| Compound | Space group | System | Theory | Remark | Lowest zone-center optical phonon frequency (negative if imaginary) [1/cm] |
|---|---|---|---|---|---|
| TlSbS3 | Cmc21 | - | PET-OMat-S+D3(BJ) (machine-learned potential) | - | 35.27 |
| Co3Ni | Pm-3m | at 1.5 GPa | HSE | - | 194.7 |
| lead manganese oxide (PbMn<sub>2</sub>O<sub>6</sub>) | P-31m | - | r²SCAN | not the ground state | 136.0 |
| PNO2F6 | C2/m | - | SevenNet-l3i5+D3(BJ) (machine-learned potential) | doubtful: it relaxed to a cell whose proportions differ from the given one's by over 8% | 27.11 |
| cadmium cobalt tin selenide (CdCoSnSe<sub>4</sub>) | I-4 | - | MACE-MPA-0 (machine-learned potential) | not the ground state | 52.69 |
| L12 Ni3Ge | Pm-3m | - | rVV10 | - | 156.8 |
| lithium silver titanium selenide (Li<sub>2</sub>Ag<sub>2</sub>TiSe<sub>4</sub>) | C222 | - | MACE-MPA-0 (machine-learned potential) | - | -150.2 |
| intermetallic YCo<sub>2</sub>Zn | R3m | - | GGA-PBEsol | - | 115.1 |